Simulation summary

We ran optB88-vdW on C₂₂H₁₀Cl₄N₂ (space group P1̄) (external pressure of 1.5 GPa) and found that its electron effective mass is 1.83 m_0.

We ran HSE06+D3 on C₂₂H₁₈B₂ (space group P2₁/c) (external pressure of 4 GPa) and found that its electron effective mass is 1.40 m_0.

When Cd4ZnS5 (space group R3m) is calculated with r²SCAN, the electron effective mass is 0.16 m_0.

We ran GGA-PBEsol on ZrSi4C5 (space group P3m1) and found that its electron effective mass is 0.68 m_0.

We ran r²SCAN+D3(BJ) on GeClF₃ (space group Cmc2₁) (external pressure of 3 GPa) and found that its electron effective mass is 0.60 m_0.

We ran r²SCAN+D3(BJ) on C6H6INO (space group P21) (at 1.5 GPa) (remark: doubtful: the cell isn't fully relaxed) and found that its electron effective mass is 4.17 m_0.

When CaAu2GeS2Se2 (space group C2) (-1.2% biaxial strain in the (100) plane) is calculated with HSE06+D3, the electron effective mass is 0.29 m_0.

When Li₄OBr₂ (space group I4/mmm) is calculated with LDA, the electron effective mass is 0.42 m_0.

We ran GLLB-SC on PdS₂Br₆ (space group P1̄) (external pressure of 8 GPa) and found that its electron effective mass is 0.40 m_0.

We ran HSE on LaAlTiO₅ (space group C2/c) (+3% equibiaxial strain in (001)) (remark: doubtful: two programs disagree under PBEsol) and found that its electron effective mass is 1.16 m_0.

We ran LAK on YSc₂Ga₂N₅ (space group R3m) (lattice fixed to that of YSc₂In₂N₅) and found that its electron effective mass is 0.53 m_0.

We ran GGA-PBEsol on cubic NaTaO3 (space group Pm-3m) (remark: doubtful) and found that its electron effective mass is 0.39 m_0.

When AgIn₄AlSe₈ (space group P4̄2m) is calculated with GGA-PBEsol, the electron effective mass is 0.10 m_0.

When Sc₂CuAgTe₄ (space group Ima2) is calculated with GGA-PBEsol, the electron effective mass is 0.38 m_0.

We ran GGA-PBEsol on RbIn₂GaI₄ (space group P2/m) (remark: doubtful) and found that its electron effective mass is 0.29 m_0.

When KLa₂NbO₆ (space group R3) is calculated with GGA-PBEsol (remark: doubtful), the electron effective mass is 3.34 m_0.